Computed values

aminated monoclinic HfO₂(001) with 3.8 bridging NH₂ and 3.8 bridging OH per nm², band of the symmetric N-H stretch of weakly hydrogen-bonded NH2 bonded to two Hf (one mode per cell) at the reacting site after the step N-H* + MoO2Cl2 → N-MoO2Cl* + HCl, 1.1 nm² cell / r²SCAN+rVV10 (remark: such values missed their lab check in r2SCAN+rVV10; the product may have lower forms; rough for a hydrogen-bonded group) / Morse estimate of the anharmonic vibrational wave number: 3289 cm-1
amorphous InGaZnO₄ slab bearing 6.9 OH per square nanometer of surface, band of the O-H stretch of weakly hydrogen-bonded OH bonded to Ga and In (one mode per cell) at the reacting site after the step O-SiH2(NEt2)* + H2O → O-SiH2(OH)* + HNEt2 (earlier: SiH2(NEt2)2 binds at O-H and loses NEt2 as HNEt2), 1.2 nm² cell / r²SCAN+rVV10 (remark: such values missed their lab check in r2SCAN+rVV10; one small patch, and a learned potential made the glass; the product may have lower forms; rough for a hydrogen-bonded group) / Morse estimate of the anharmonic vibrational wave number: 3497 cm-1
β-Si3N4(0001) with 6.0 NH2 and 6.0 NH per nm², band of the free N-H stretch of hydrogen-bonded NH2 bonded to Si (the lower in wavenumber of 2 such; one mode per cell) at the reacting site before the step N-H* + N-Hf(NH2)3* → (N)2Hf(NH2)2* + NH3 (earlier: HfCl4 binds at N-H and loses Cl as HCl, then NH3 replaces the grafted group's Cl with NH2, releasing HCl (three times)), 1.5 nm² cell / r²SCAN+rVV10 (remark: such values missed their lab check in r2SCAN+rVV10; rough for a hydrogen-bonded group) / Morse estimate of the anharmonic vibrational wave number: 3363 cm-1